Calculations on Ba2CeTiO6 (space group Fm-3m) with GGA-PBEsol yield a net magnetic moment μ of 0.00 μB per atom.